Simulation summary

Calculations on hole-type charge carriers in Ba₂Lu₂O₅ (P4/mmm, tetragonal) with HSE06 + SOC yield a Seebeck coefficient at 600 K (doping 1e+18 per cm³) of 783 μV/K, a Seebeck coefficient at 600 K (doping 1e+19 per cm³) of 585 μV/K, a Seebeck coefficient at 600 K (doping 1e+20 per cm³) of 391 μV/K and a Seebeck coefficient at 600 K (doping 1e+21 per cm³) of 223 μV/K.
Calculations on hole-type charge carriers in 4H-silicon carbide (P6₃mc, hexagonal) with r2SCAN + SOC yield a Seebeck coefficient at 600 K (doping 1e+20 per cm³) of 302 μV/K and a Seebeck coefficient at 600 K (doping 1e+21 per cm³) of 122 μV/K.
Calculations on CB electrons in ZnPdPt₂O₆ (Cmmm, orthorhombic) with HSE06 + SOC yield a Seebeck coefficient at 600 K (doping 1e+18 per cm³) of -755 μV/K, a Seebeck coefficient at 600 K (doping 1e+19 per cm³) of -557 μV/K, a Seebeck coefficient at 600 K (doping 1e+20 per cm³) of -360 μV/K and a Seebeck coefficient at 600 K (doping 1e+21 per cm³) of -178 μV/K.
Calculations on hole-type charge carriers in NdTeCl (P4/nmm, tetragonal) with HSE06 yield a Seebeck coefficient at 600 K (doping 1e+21 per cm³) of 59 μV/K.
With r2SCAN + SOC, we obtain for hole-type charge carriers in Sc₄Te₅S (C2/m, monoclinic) (remark: The undoped crystal's own electrons and holes change the coefficient by 10 μV/K or more up to 10²¹ per cm³ at 300 K, up to 10²¹ at 600 K and up to 10²¹ at 900 K, and the second set's often at heavier doping and lower temperature too. Those values, of which some even have their sign reversed, hang on the overlap, and on giving electrons and holes the same relaxation time. r2SCAN can close a real gap) a Seebeck coefficient at 600 K (doping 1e+18 per cm³) of 4 μV/K, a Seebeck coefficient at 600 K (doping 1e+19 per cm³) of 4 μV/K and a Seebeck coefficient at 600 K (doping 1e+20 per cm³) of 7 μV/K.
Calculations on CB electrons in Ca₂Sc₂Si₂O (I4/mmm, tetragonal) with HSE06 + SOC yield a Seebeck coefficient at 600 K (doping 1e+18 per cm³) of 5 μV/K, a Seebeck coefficient at 600 K (doping 1e+19 per cm³) of 2 μV/K, a Seebeck coefficient at 600 K (doping 1e+20 per cm³) of -24 μV/K and a Seebeck coefficient at 600 K (doping 1e+21 per cm³) of -37 μV/K.
Calculations on electrons in Cs2MgFe(CN)6 (Fm-3m) with HSE06 + SOC yield a Seebeck coefficient at 600 K (doping 1e+18 per cm³) of -746 μV/K, a Seebeck coefficient at 600 K (doping 1e+19 per cm³) of -548 μV/K, a Seebeck coefficient at 600 K (doping 1e+20 per cm³) of -352 μV/K and a Seebeck coefficient at 600 K (doping 1e+21 per cm³) of -172 μV/K.
Calculations on hole-type charge carriers in Rh₈Zn₅B₄ (Cmmm, orthorhombic) with r2SCAN + SOC (remark: The undoped crystal's own electrons and holes change the coefficient by 10 μV/K or more up to 10²¹ per cm³ at 300 K, up to 10²¹ at 600 K and up to 10²¹ at 900 K, and the second set's often at heavier doping and lower temperature too. Those values hang on the overlap, and on giving electrons and holes the same relaxation time. r2SCAN can close a real gap) yield a Seebeck coefficient at 600 K (doping 1e+21 per cm³) of 6 μV/K.
Calculations on CB electrons in Sr₅Nb₄O₁₅ (P3̄c1, trigonal) with HSE06 + SOC yield a Seebeck coefficient at 600 K (doping 1e+18 per cm³) of -736 μV/K, a Seebeck coefficient at 600 K (doping 1e+19 per cm³) of -538 μV/K, a Seebeck coefficient at 600 K (doping 1e+20 per cm³) of -348 μV/K and a Seebeck coefficient at 600 K (doping 1e+21 per cm³) of -182 μV/K.
Calculations on CB electrons in hexagonal GST-147 (P3̄m1, trigonal) with HSE06 + SOC yield a Seebeck coefficient at 600 K (doping 1e+18 per cm³) of -22 μV/K.
With HSE06 + SOC, we obtain for hole-type charge carriers in BaAgBiTe₃ (P2₁/m, monoclinic) a Seebeck coefficient at 600 K (doping 1e+21 per cm³) of 35 μV/K.
With HSE06 + SOC, we obtain for CB electrons in B2 cesium bromide a Seebeck coefficient at 600 K (doping 1e+18 per cm³) of -443 μV/K, a Seebeck coefficient at 600 K (doping 1e+19 per cm³) of -253 μV/K and a Seebeck coefficient at 600 K (doping 1e+20 per cm³) of -121 μV/K.
Calculations on CB electrons in Ba₃LaScS₆ (R3̄c, rhombohedral) with r2SCAN + SOC yield a Seebeck coefficient at 600 K (doping 1e+21 per cm³) of -110 μV/K.
With HSE06 + SOC, we obtain for CB electrons in SrCa₂(PO₄)₂ (R3̄m, rhombohedral) a Seebeck coefficient at 600 K (doping 1e+18 per cm³) of -699 μV/K, a Seebeck coefficient at 600 K (doping 1e+19 per cm³) of -501 μV/K, a Seebeck coefficient at 600 K (doping 1e+20 per cm³) of -304 μV/K and a Seebeck coefficient at 600 K (doping 1e+21 per cm³) of -120 μV/K.
With HSE06 + SOC, we obtain for hole-type charge carriers in LiHC₂O₂ (P1̄, triclinic) a Seebeck coefficient at 600 K (doping 1e+18 per cm³) of 765 μV/K, a Seebeck coefficient at 600 K (doping 1e+19 per cm³) of 567 μV/K, a Seebeck coefficient at 600 K (doping 1e+20 per cm³) of 368 μV/K and a Seebeck coefficient at 600 K (doping 1e+21 per cm³) of 163 μV/K.
With r2SCAN + SOC, we obtain for hole-type charge carriers in TiMo₂Se₄S₂ (P3m1, trigonal) (remark: The undoped crystal's own electrons and holes change the coefficient by 10 μV/K or more up to 10²⁰ per cm³ at 300 K, up to 10²⁰ at 600 K and up to 10²¹ at 900 K, and the second set's often at heavier doping and lower temperature too. Those values, of which some even have their sign reversed, hang on the overlap, and on giving electrons and holes the same relaxation time. r2SCAN can close a real gap. HSE06 gives these bands a gap of 0.05 eV) a Seebeck coefficient at 600 K (doping 1e+18 per cm³) of 3 μV/K.